Computed values

thermal ALD of TiSi2 on Si-terminated C54-TiSi2(111) from TiCpCl3, then SiH4, doses: 10 Pa for 2 s then 100 Pa for 10 s, with 5 s purges
functional: a mean-field microkinetic model on optB88-vdW//rev-vdW-DF2 (worse than guessing on published processes)
remark: this model missed its lab check; the model has no sink for the precursor's carbon, so any that stays limits growth; saturation is unsure, as dense layers rebuild the surface; no growth of TiSi2, with solid SiC favoured; that may be false, as this functional puts deposition too far uphill
net Si GPC at 100 °C: 0.00 atoms/nm²
net Ti GPC at 100 °C: 0.00 atoms/nm²
net Si GPC at 200 °C: 0.00 atoms/nm²
net Ti GPC at 200 °C: 0.00 atoms/nm²